Computed values

With r2SCAN+U, we obtain for LiV2O2(BO3) (P21/c) a largest spin moment within a sphere of 1.50 μB and a best other order less best altermagnet of -7.1 meV per magnetic atom. Calculations on MnAl2 (Pnma) with DFT (r2SCAN) yield a largest spin moment within a sphere of 2.98 μB and a best other order less best altermagnet of -98 meV per magnetic atom. With DFT (r2SCAN), we obtain for lithium calcium uranium selenide (Li₂CaUSe₄) (P2/m) a largest spin moment within a sphere of 2.00 μB. Calculations on lead osmium fluoride (PbOsF₇) (P-1) with r2SCAN+rVV10 yield a largest spin moment within a sphere of 1.39 μB. Calculations on CeOs4P12 (Im-3) with DFT (r2SCAN) yield a largest spin moment within a sphere of 0.56 μB. Calculations on cesium potassium silver fluoride (Cs₂KAgF₆) (Fm-3m) with DFT (r2SCAN) yield a largest spin moment within a sphere of 0.96 μB. Calculations on cadmium iridium bromide (CdIrBr₆) (C2/m) with r2SCAN+rVV10 yield a largest spin moment within a sphere of 0.49 μB. With DFT (r2SCAN), we obtain for intermetallic V₂Pd₉Al (P4/mmm) a largest spin moment within a sphere of 1.67 μB.